Relaxed structures from a DFT study of Be at the coincidence interface of Cu(111) with N-terminated TiN(111)

They can include metastable forms and reference structures, such as a clean host or a free molecule. Learned potentials proposed many of the starting structures, and made any amorphous part.

A slab (BeCu84N36Ti27), relaxed in r2SCAN with the first 30 atoms held:
148
Lattice="7.5849 4.3791 0 -7.5849 4.3791 0 0 0 34.14" pbc="T T F"
Ti -0.851 1.46 12.562
Ti -3.37 2.925 12.562
Ti 1.687 2.925 12.562
Ti -5.908 4.39 12.562
Ti -0.851 4.39 12.562
Ti 4.206 4.39 12.562
Ti -3.38 5.839 12.562
Ti 1.677 5.839 12.562
Ti -0.842 7.304 12.562
N -5.062 2.925 13.506
N -0.005 2.925 13.506
N 5.052 2.925 13.506
N -0.005 0.006 13.638
N -2.534 1.465 13.649
N 2.523 1.465 13.649
N -2.534 4.385 13.638
N 2.523 4.385 13.638
N -0.005 5.844 13.649
Cu -1.256 0.756 15.253
Cu -2.558 2.927 15.253
Cu 2.499 2.927 15.253
Cu -6.316 5.093 15.253
Cu -3.784 5.134 15.253
Cu -1.259 5.093 15.253
Cu 1.273 5.135 15.253
Cu 3.798 5.093 15.253
Cu -0.029 7.306 15.253
Cu -5.062 2.925 15.401
Cu -0.005 2.925 15.401
Cu 5.052 2.925 15.401
Be 1.681 2.925 5.822
N 2.459 1.577 6.444
N 0.123 2.925 6.445
N 2.459 4.274 6.444
N 0 0.015 6.527
N -2.537 1.47 6.469
N -5.057 2.925 6.469
N 5.041 2.925 6.527
N -2.536 4.38 6.469
N 0 5.836 6.527
Ti -1.678 2.925 7.266
Ti -4.226 4.396 7.267
Ti 5.893 4.386 7.343
Ti -1.692 5.843 7.343
Ti 3.359 5.833 7.267
Ti 0.839 7.304 7.343
Ti 0.802 1.405 7.463
Ti 3.436 2.925 7.463
Ti 0.802 4.445 7.462
N -0.851 1.473 8.803
N -3.375 2.925 8.758
N -5.896 4.388 8.804
N -0.85 4.377 8.804
N 4.202 4.392 8.804
N -3.383 5.837 8.803
N 1.688 5.841 8.804
N -0.847 7.304 8.829
N 1.682 2.925 8.877
Ti -2.534 1.466 9.984
Ti 2.524 1.463 10.026
Ti -5.06 2.924 9.985
Ti -0.005 2.924 10.026
Ti 5.065 2.924 10.023
Ti -2.534 4.382 9.983
Ti 2.524 4.385 10.025
Ti 7.573 4.372 10.023
Ti -0.011 5.856 10.024
N 0.837 1.463 11.243
N -1.695 2.924 11.23
N 3.369 2.924 11.243
N -4.216 4.379 11.23
N 0.836 4.386 11.243
N 5.892 4.388 11.238
N -1.693 5.84 11.239
N 3.37 5.848 11.231
N 0.843 7.303 11.238
Cu -0.005 0.006 17.307
Cu -2.533 4.385 17.307
Cu 2.523 4.385 17.307
Cu -1.282 2.196 17.353
Cu 1.265 2.185 17.353
Cu 3.775 2.196 17.353
Cu -5.054 4.396 17.353
Cu 0.002 4.396 17.353
Cu 5.059 4.396 17.353
Cu -1.263 6.564 17.353
Cu 1.247 6.576 17.353
Cu 3.793 6.564 17.353
Cu -2.534 1.466 19.422
Cu -0.007 1.461 19.407
Cu 2.523 1.466 19.422
Cu -6.329 3.659 19.407
Cu -3.793 3.657 19.407
Cu -1.273 3.659 19.407
Cu 1.264 3.657 19.407
Cu 3.784 3.659 19.407
Cu 6.32 3.657 19.407
Cu -2.535 5.84 19.408
Cu -0.006 5.845 19.422
Cu 2.521 5.84 19.408
Cu -1.267 0.737 21.479
Cu 1.259 0.737 21.479
Cu -5.06 2.927 21.47
Cu -2.532 2.928 21.479
Cu -0.003 2.927 21.47
Cu 2.525 2.928 21.479
Cu 5.053 2.927 21.47
Cu -3.795 5.116 21.479
Cu -1.269 5.116 21.479
Cu 1.261 5.116 21.479
Cu 3.788 5.116 21.479
Cu -0.004 7.307 21.479
Cu -0.004 0.008 23.543
Cu -3.797 2.198 23.541
Cu -1.267 2.198 23.541
Cu 1.26 2.198 23.541
Cu 3.789 2.198 23.541
Cu -5.061 4.387 23.541
Cu -2.533 4.387 23.543
Cu -0.004 4.387 23.541
Cu 2.524 4.387 23.543
Cu 5.053 4.387 23.541
Cu -1.269 6.577 23.541
Cu 1.261 6.577 23.541
Cu -2.529 1.47 25.6
Cu -0.001 1.47 25.602
Cu 2.527 1.47 25.6
Cu -6.322 3.659 25.602
Cu -3.794 3.659 25.602
Cu -1.265 3.659 25.602
Cu 1.263 3.659 25.602
Cu 3.791 3.659 25.602
Cu 6.319 3.659 25.602
Cu -2.53 5.849 25.602
Cu -0.001 5.849 25.601
Cu 2.527 5.849 25.601
Cu -1.267 0.739 27.642
Cu 1.261 0.739 27.642
Cu -5.059 2.929 27.642
Cu -2.531 2.929 27.642
Cu -0.003 2.929 27.642
Cu 2.526 2.929 27.642
Cu 5.054 2.929 27.642
Cu -3.795 5.118 27.642
Cu -1.267 5.118 27.642
Cu 1.261 5.119 27.642
Cu 3.79 5.118 27.642
Cu -0.003 7.308 27.642

A slab (BeCu83N36Ti27), relaxed in r2SCAN with the first 30 atoms held:
147
Lattice="7.5849 4.3791 0 -7.5849 4.3791 0 0 0 34.14" pbc="T T F"
Ti -0.851 1.46 12.562
Ti -3.37 2.925 12.562
Ti 1.687 2.925 12.562
Ti -5.908 4.39 12.562
Ti -0.851 4.39 12.562
Ti 4.206 4.39 12.562
Ti -3.38 5.839 12.562
Ti 1.677 5.839 12.562
Ti -0.842 7.304 12.562
N -5.062 2.925 13.506
N -0.005 2.925 13.506
N 5.052 2.925 13.506
N -0.005 0.006 13.638
N -2.534 1.465 13.649
N 2.523 1.465 13.649
N -2.534 4.385 13.638
N 2.523 4.385 13.638
N -0.005 5.844 13.649
Cu -1.256 0.756 15.253
Cu -2.558 2.927 15.253
Cu 2.499 2.927 15.253
Cu -6.316 5.093 15.253
Cu -3.784 5.134 15.253
Cu -1.259 5.093 15.253
Cu 1.273 5.135 15.253
Cu 3.798 5.093 15.253
Cu -0.029 7.306 15.253
Cu -5.062 2.925 15.401
Cu -0.005 2.925 15.401
Cu 5.052 2.925 15.401
N -0.005 0.006 6.5
N -2.534 1.466 6.5
N 2.523 1.466 6.5
N -5.062 2.925 6.5
N -0.005 2.925 6.501
N 5.051 2.925 6.5
N -2.534 4.385 6.5
N 2.523 4.385 6.5
N -0.005 5.845 6.5
Ti 0.837 1.466 7.308
Ti -1.691 2.925 7.308
Ti 3.366 2.925 7.308
Ti -4.219 4.385 7.308
Ti 0.837 4.385 7.308
Ti 5.894 4.385 7.308
Ti -1.691 5.845 7.308
Ti 3.366 5.845 7.308
Ti 0.837 7.305 7.307
N -0.848 1.464 8.845
N -3.375 2.925 8.845
N 1.681 2.925 8.845
N -5.905 4.385 8.845
N -0.848 4.385 8.845
N 4.208 4.385 8.845
N -3.377 5.844 8.845
N 1.68 5.844 8.845
N -0.847 7.304 8.845
Ti -0.005 0.004 9.991
Ti -2.533 1.464 9.991
Ti 2.524 1.464 9.991
Ti -5.061 2.924 9.992
Ti -0.005 2.924 9.992
Ti 5.052 2.924 9.992
Ti -2.533 4.384 9.991
Ti 2.524 4.384 9.991
Ti -0.005 5.843 9.991
N 0.838 1.465 11.236
N -1.69 2.924 11.236
N 3.366 2.924 11.236
N -4.219 4.384 11.236
N 0.838 4.384 11.236
N 5.894 4.384 11.236
N -1.69 5.844 11.236
N 3.366 5.844 11.236
N 0.838 7.303 11.236
Cu -0.003 0.01 17.307
Cu -2.531 4.389 17.307
Cu 2.525 4.389 17.308
Cu -3.79 2.188 17.353
Cu -1.28 2.2 17.354
Cu 1.267 2.189 17.355
Cu 3.777 2.2 17.354
Cu -5.053 4.401 17.352
Cu 0.004 4.4 17.354
Cu 5.06 4.4 17.352
Cu -1.261 6.567 17.353
Cu 1.248 6.58 17.354
Cu -2.532 1.472 19.422
Cu -0.003 1.47 19.409
Cu 2.527 1.474 19.423
Cu -6.325 3.668 19.406
Cu -3.788 3.664 19.403
Cu -1.268 3.665 19.408
Cu 1.268 3.665 19.409
Cu 3.787 3.666 19.408
Cu 6.325 3.665 19.403
Cu -2.529 5.847 19.407
Cu 2.525 5.848 19.409
Cu 0 5.852 19.423
Cu -1.263 0.746 21.476
Cu 1.265 0.752 21.483
Cu -5.054 2.939 21.466
Cu -2.528 2.937 21.475
Cu 0.003 2.938 21.475
Cu 2.529 2.938 21.483
Cu 5.06 2.936 21.466
Cu -3.788 5.126 21.474
Cu -1.259 5.123 21.484
Cu 1.267 5.125 21.484
Cu 3.788 5.123 21.485
Cu 0.002 7.319 21.474
Cu -0.001 0.021 23.54
Cu -3.797 2.205 23.538
Cu -1.269 2.205 23.533
Cu 3.797 2.205 23.533
Cu -5.057 4.4 23.538
Cu -2.526 4.395 23.54
Cu 5.053 4.395 23.538
Cu -1.262 6.585 23.538
Cu 1.264 6.593 23.533
Cu 1.263 2.227 23.565
Cu 0.016 4.387 23.566
Cu 2.51 4.386 23.568
Cu -2.525 1.482 25.593
Cu 0.018 1.504 25.589
Cu 2.516 1.505 25.587
Cu -6.318 3.67 25.594
Cu -3.79 3.671 25.593
Cu -1.233 3.672 25.59
Be 1.267 3.67 25.595
Cu 3.769 3.672 25.589
Cu 6.324 3.67 25.593
Cu 0.016 5.835 25.588
Cu 2.519 5.835 25.589
Cu -2.526 5.86 25.594
Cu 1.267 0.747 27.632
Cu -1.256 0.754 27.625
Cu -5.054 2.934 27.626
Cu -2.521 2.944 27.625
Cu 5.054 2.944 27.626
Cu 0.026 2.954 27.588
Cu 2.507 2.954 27.587
Cu -3.795 5.133 27.625
Cu -1.265 5.133 27.632
Cu 1.266 5.104 27.587
Cu 3.798 5.132 27.631
Cu 0.002 7.314 27.625

A slab (BeCu83N36Ti27), relaxed in r2SCAN with the first 30 atoms held:
147
Lattice="7.5849 4.3791 0 -7.5849 4.3791 0 0 0 34.14" pbc="T T F"
Ti -0.851 1.46 12.562
Ti -3.37 2.925 12.562
Ti 1.687 2.925 12.562
Ti -5.908 4.39 12.562
Ti -0.851 4.39 12.562
Ti 4.206 4.39 12.562
Ti -3.38 5.839 12.562
Ti 1.677 5.839 12.562
Ti -0.842 7.304 12.562
N -5.062 2.925 13.506
N -0.005 2.925 13.506
N 5.052 2.925 13.506
N -0.005 0.006 13.638
N -2.534 1.465 13.649
N 2.523 1.465 13.649
N -2.534 4.385 13.638
N 2.523 4.385 13.638
N -0.005 5.844 13.649
Cu -1.256 0.756 15.253
Cu -2.558 2.927 15.253
Cu 2.499 2.927 15.253
Cu -6.316 5.093 15.253
Cu -3.784 5.134 15.253
Cu -1.259 5.093 15.253
Cu 1.273 5.135 15.253
Cu 3.798 5.093 15.253
Cu -0.029 7.306 15.253
Cu -5.062 2.925 15.401
Cu -0.005 2.925 15.401
Cu 5.052 2.925 15.401
Be 1.68 2.925 5.822
N 2.459 1.576 6.444
N 0.123 2.925 6.444
N 2.459 4.274 6.444
N 0 0.014 6.527
N -2.537 1.47 6.468
N -5.057 2.925 6.469
N 5.041 2.925 6.527
N -2.537 4.38 6.468
N 0 5.836 6.527
Ti -1.678 2.925 7.266
Ti -4.226 4.396 7.267
Ti 5.893 4.386 7.342
Ti -1.692 5.843 7.343
Ti 3.359 5.833 7.267
Ti 0.839 7.304 7.343
Ti 0.802 1.405 7.463
Ti 3.436 2.925 7.463
Ti 0.802 4.446 7.462
N -0.851 1.473 8.803
N -3.375 2.925 8.758
N -5.897 4.388 8.804
N -0.85 4.377 8.804
N 4.202 4.392 8.803
N -3.383 5.837 8.803
N 1.688 5.841 8.803
N -0.847 7.304 8.829
N 1.682 2.925 8.876
Ti -2.534 1.466 9.983
Ti 2.524 1.464 10.026
Ti -5.06 2.925 9.985
Ti -0.005 2.925 10.026
Ti 5.065 2.924 10.023
Ti -2.535 4.382 9.983
Ti 2.524 4.385 10.025
Ti 7.573 4.372 10.023
Ti -0.012 5.856 10.024
N 0.837 1.463 11.243
N -1.695 2.924 11.23
N 3.369 2.924 11.243
N -4.216 4.379 11.23
N 0.836 4.386 11.243
N 5.891 4.388 11.238
N -1.693 5.84 11.238
N 3.369 5.849 11.23
N 0.843 7.303 11.238
Cu -0.006 0.005 17.307
Cu -2.534 4.384 17.306
Cu 2.523 4.384 17.307
Cu -1.283 2.195 17.352
Cu 1.264 2.184 17.354
Cu 3.774 2.196 17.354
Cu -5.055 4.396 17.353
Cu 0.002 4.395 17.353
Cu 5.058 4.395 17.354
Cu -1.264 6.563 17.353
Cu 1.246 6.575 17.352
Cu 3.792 6.563 17.353
Cu -2.536 1.466 19.422
Cu -0.008 1.46 19.407
Cu 2.522 1.466 19.425
Cu -6.33 3.659 19.406
Cu -3.792 3.658 19.407
Cu -1.272 3.657 19.406
Cu 1.264 3.656 19.41
Cu 3.783 3.658 19.41
Cu 6.319 3.655 19.407
Cu -2.535 5.84 19.408
Cu -0.004 5.845 19.422
Cu 2.521 5.84 19.408
Cu -1.27 0.734 21.475
Cu 1.258 0.739 21.48
Cu -5.06 2.93 21.466
Cu -2.532 2.927 21.476
Cu -0.002 2.924 21.471
Cu 2.525 2.927 21.486
Cu 5.052 2.925 21.471
Cu -3.794 5.117 21.481
Cu -1.266 5.114 21.475
Cu 1.263 5.116 21.481
Cu 3.786 5.115 21.481
Cu -0.004 7.307 21.476
Cu -0.007 0.009 23.538
Cu -3.799 2.201 23.536
Cu -1.267 2.194 23.536
Cu -5.059 4.395 23.54
Cu -2.527 4.388 23.538
Cu 0.005 4.382 23.541
Cu 5.048 4.383 23.541
Cu -1.267 6.573 23.536
Cu 1.265 6.58 23.537
Cu 1.264 2.199 23.551
Cu 3.789 2.199 23.552
Cu 2.526 4.385 23.553
Cu -2.53 1.466 25.586
Cu 0.007 1.474 25.597
Cu 2.527 1.492 25.637
Cu 1.284 3.647 25.638
Cu 3.771 3.646 25.636
Cu -6.32 3.66 25.587
Cu -3.797 3.66 25.588
Cu -1.262 3.658 25.588
Cu 6.316 3.659 25.587
Cu -0.002 5.845 25.587
Cu 2.526 5.838 25.598
Cu -2.539 5.852 25.598
Cu -1.27 0.736 27.634
Cu -5.06 2.931 27.636
Cu -2.531 2.927 27.642
Cu -0.026 2.926 27.608
Cu -6.337 5.097 27.608
Cu -3.782 5.097 27.609
Cu -1.265 5.115 27.636
Cu 1.251 5.139 27.609
Cu 3.8 5.139 27.607
Cu -2.508 7.305 27.608
Cu -0.003 7.307 27.642
